Computed values

Q: What does HSE06 give for the Ga_{Al}-Cu_{i} associate in alpha-Al2O3 (No. 167) (charge 0, spin 1/2, about C3 symmetry, nucleus: Al with 6 O at 1.87 to 1.95 Å and 1 Cu at 2.28 Å, 4.37 Å from the atom with the most spin) (remark: this charge is never the stable one; the isotropic part lacks core polarization)?
A: The principal ²⁷Al hyperfine value (smallest in size) is 4.13 MHz, the principal ²⁷Al hyperfine value (middle in size) is 4.13 MHz and the principal ²⁷Al hyperfine value (largest in size) is 6.38 MHz.